{"formula": "orthorhombic Y₃Au₂Zn₃", "sg": "Cmcm", "case": "(1 1 0) facet, film thickness 8.1 Å", "xc": "HSE12", "computed bandgap [eV]": 0.0}
{"formula": "W4MoS6Te4", "case": "Cl substituting for S (site 2 of 6) in a sheet, 1 in 18", "xc": "DFT-PBEsol", "remark": "doubtful", "M_tot per cell [μB]": 1, "largest atomic spin magnetic moment [μB]": 0.187}
{"formula": "Hf2MoRu", "sg": "P4/mmm", "case": "Au substituting for Ru, 1 in 8", "xc": "DFT-PBEsol", "ΔE_sub [eV]": 0.3}
{"formula": "tetragonal Cs₅AgO₂Te", "sg": "P4/mmm", "case": "neutral Te-on-Ag antisite (TeAg), supercell of 36 atoms", "xc": "TASK", "M_tot per cell [μB]": 1.003, "largest atomic spin magnetic moment [μB]": 0.241}
{"formula": "Hf₂Si (dihafnium silicide)", "case": "(10-10)-oriented film, ~12 Å thick, outermost Hf replaced by Zr", "xc": "HSE12s", "computed bandgap [eV]": 0.0}
{"formula": "hexagonal Mg₆PtGa₂", "sg": "P-62m", "xc": "DFT-r2SCAN", "unit-cell edge length a [Å]": 7.703, "unit cell dimension c [Å]": 3.359}
{"formula": "Hf2Zr2TaS10", "sg": "P-3m1", "xc": "optB88-vdW", "DOS within ~0.4 eV of EF [states/eV per atom]": 0.220}
{"formula": "L21 Co₂FeSi", "case": "substitutional Zn impurity at the Fe site (ZnFe), 1 of 8 replaced", "xc": "DFT-PBEsol", "unit-cell edge length a [Å]": 5.554, "average bond length at the dopant site (8 nearest neighbors) [Å]": 2.436, "relative variation of the volume per atom [%]": 0.208}
{"formula": "Ti3Fe2Ru4Si3", "sg": "Imm2", "xc": "SevenNet-l3i5 (machine-learned potential)", "bulk modulus B0 [GPa]": 243}
{"formula": "antiperovskite Y₃SnC", "case": "substitutional Cd impurity at the Sn site (CdSn), 1 of 8 replaced", "xc": "DFT (LDA)", "remark": "doubtful: it includes the strain energy of another functional's geometry", "ΔE_sub [eV]": 1.2}
{"formula": "MAX-phase Mo₂GaC", "case": "substitutional Hf impurity at the Mo site (HfMo), 1 of 16 replaced", "xc": "DFT-r2SCAN", "ΔE_sub [eV]": -1.5}
{"formula": "monoclinic FePtAu₄", "sg": "C2/m", "xc": "DFT-r2SCAN", "magnetic moment per atom [μB per atom]": 0.6}
{"formula": "alpha-tellurium dioxide", "xc": "DSH", "computed widest DOS gap near the Fermi level EF [eV]": 4.844, "computed HOMO-LUMO gap [eV]": 4.844, "experiment": "optical gap = 3.75 eV (α)"}
{"formula": "MgCdZn2Se4", "sg": "P3m1", "xc": "DFT-HSE06", "unit-cell edge length a [Å]": 4.147, "unit cell dimension c [Å]": 13.64}
{"formula": "hexagonal W₂N (ditungsten nitride)", "sg": "P6₃/mmc", "xc": "DFT-r2SCAN", "DOS within ~0.4 eV of EF [states/eV per atom]": 0.505}
{"formula": "MnRu2RhGa2", "sg": "C2/m", "xc": "DFT-r2SCAN", "remark": "not the ground state", "DOS within ~0.4 eV of EF [states/eV per atom]": 0.545, "spin polarization around the Fermi energy [%]": 36.22, "largest atomic spin magnetic moment [μB]": 3.606, "ΔE_mix vs. Cmmm MnRh₃Ga₂ and Cmmm MnRu₃Ga₂ [meV/atom]": 2.745}
{"formula": "rhombohedral ordered InP₀.₂₅Sb₀.₇₅", "sg": "R3m", "xc": "DFT-r2SCAN", "unit-cell edge length a [Å]": 4.523, "unit cell dimension c [Å]": 44.38, "mass per unit volume [g/cm^3]": 5.420, "mean NN distance [Å]": 2.729, "minimum distance between any two atoms [Å]": 2.565}
{"formula": "orthorhombic Ti₂TaAl₉", "sg": "Fmmm", "case": "neutral Ti vacancy defect (VTi), supercell of 36 atoms", "xc": "DFT-HSE06", "DOS within ~0.4 eV of EF [states/eV per atom]": 0.243}
{"formula": "ScNbPd14", "sg": "P4/mmm", "case": "neutral Pd vacancy (site 5 of 5), 32-atom cell", "xc": "OFR2", "DOS within ~0.4 eV of EF [states/eV per atom]": 0.965}
{"formula": "La2Zr2O7", "sg": "Fd-3m", "case": "H substituting for O (next to 4 La), 1 in 28", "xc": "DFT-HSE06", "computed widest DOS gap near the Fermi level EF [eV]": 3.504, "computed HOMO-LUMO gap [eV]": 1.454, "M_tot per cell [μB]": 1, "largest atomic spin magnetic moment [μB]": 0.063}
{"formula": "Cu3GeO4", "sg": "Pmn21", "xc": "MACE-MPA-0 (machine-learned potential)", "frequency of the lowest Γ-point optical mode (negative values denote imaginary frequencies) [cm^-1]": 51.91}
{"formula": "ZrPdSi", "sg": "Pnma", "case": "Sn substituting for Pd, 1 in 8", "xc": "DFT-HSE06", "computed HOMO-LUMO gap [eV]": 0.000}
{"formula": "trigonal Fe₂Co₃Ge", "sg": "P-3m1", "xc": "mBEEF", "DOS within ~0.4 eV of EF [states/eV per atom]": 0.360, "spin polarization around the Fermi energy [%]": -17.55, "largest atomic spin magnetic moment [μB]": 3.076}
{"formula": "triclinic Sr₃Zn₃Ga", "sg": "P-1", "xc": "DFT-r2SCAN", "remark": "doubtful: it includes the strain energy of another functional's geometry", "formation energy from the elements [eV atom⁻¹]": -0.3}